Simulation summary

crystal, space group, system, theory, remark, result
"*Si₃H₈ → *SiH₃SiH₂ + *SiH₃ on CoSi(100) (Co/Si-terminated, Si precoverage 13.7 nm⁻²)", -, 1.17 nm² surface supercell, RPBE//rev-vdW-DF2, it binds differently on the clean surface, difference in gas-referenced transition-state energy between the covered and clean surfaces (covered − clean) 3.23 eV
W(NH₂)F₅ + NH₃ → W(NH₂)₂F₄ + HF (gas-phase protonolysis), -, -, transition-state theory with Eckart tunneling on CCSD(T)//ωB97X-D3(BJ) (ωB97X-V for some structures), "the same calculation in ωB97M-V missed its lab check on rates; its basis overbinds saddles with such heavy atoms, so the barrier is probably too low", "log10 rate constant (cm3 molecule-1 s-1, 100 °C, high-P limit) -22.6; log10 rate constant (cm3 molecule-1 s-1, 200 °C, high-P limit) -20.8; log10 rate constant (cm3 molecule-1 s-1, 300 °C, high-P limit) -19.6; log10 rate constant (cm3 molecule-1 s-1, 400 °C, high-P limit) -18.7"
aqueous cleavage of the Ga-N bond of [Ga(OH)3-NH2]⁻ (a cluster model of GaN in an alkali) by F⁻, -, "pathway with the entering group first bound to the metal, at 1 M etchant with 3 more explicit waters", DLPNO-CCSD(T)/CBS//B3LYP-D4 plus ωB97M-V/SMD solvation, "this method missed its lab check; the change with temperature is unreliable; continuum solvation is poor at so high a charge; the metal has fewer neighbors than in many solids, so may react far more easily than its film; the metal may hold too few waters; ωB97M-V's barriers on metals are below measured ones", decadic logarithm of the Eyring–Polanyi rate per bond in s⁻¹ at 80 °C with etchant at 1 mol dm⁻³ 1.3
2H-molybdenum(IV) telluride, P6₃/mmc, scandium substituting for molybdenum, r2SCAN+rVV10 with HSE06 band edges, this method missed its lab check on levels, ZPL energy for electron capture by the 0 charge state 0.69 eV; reorganization energy for electron capture by the q = 0 defect 0.03 eV; 300 K emission peak width (FWHM) for capture of a CBM electron by the 0 charge state 0.09 eV